Computed values

rev-vdW-DF2 predicts that the band of the O-H stretch of OH bonded to Si (one mode per cell) at the reacting site before the step O-SiH3* + H2O → O-SiH2(OH)* + H2 (earlier: SiH3(NiPr2) binds at O-H and loses NiPr2 as HNiPr2) on α-cristobalite SiO<sub>2</sub>(101) slab bearing 4.9 single silanols (≡Si-OH) per square nanometer of surface (1.6 nm² surface cell) has an average interatomic distance in the bonds that stretch of 0.974 angstrom. rev-vdW-DF2 predicts that the band of the symmetric N-H stretch of NH2 bonded to Si (one mode per cell) at the reacting site after the step NH3(g) → NH2* + H* (at two bonded surface atoms (bare Si and bare Si)) on otherwise H-passivated (110) surface of Si (1.3 nm² surface cell) (remark: the product may have lower forms) has an average interatomic distance in the bonds that stretch of 1.021 angstrom.